Sc in Ru by r2SCAN meta-GGA -> change in stacking fault energy per unit solute concentration -36.652 mJ/m² per at.%, SF energy of the undoped metal 702.062 mJ/m², solute relaxation volume 4.903 Å3
Ga-doped Ti by r2SCAN meta-GGA -> change in stacking fault energy per unit solute concentration -19.811 mJ/m² per at.%, SF energy of the undoped metal 349.498 mJ/m², solute relaxation volume -3.823 Å3